DFT results

Boltzmann transport at a constant relaxation time (r²SCAN's bands fitted to HSE06's, with spin-orbit coupling) gives MgSnP2 (I-42d) (temperature: 900, bands: hse06, doping: 20) a Seebeck coefficient at 900 K and a hole concentration of 10²⁰ cm⁻³ in the constant relaxation time approximation of 324 μV K⁻¹, a hole conductivity effective mass m*c (p = 10²⁰ cm⁻³, T = 900 K) of 0.78 m_0, a complexity factor Nv*K* at a hole doping level of 10²⁰ cm⁻³ and T = 900 K of 3.8, a maximum p-type power factor at 900 K (τ = 10 fs) of 74.4 μW/(cm K²), a peak thermoelectric power factor (PF) for holes along the most favourable axis at 900 K with a constant relaxation time of 10 fs of 80.3 μW/(cm K²) and a peak σS² along the most favourable axis relative to σS² along the least favourable axis at equal p-type doping (900 K) of 1.1.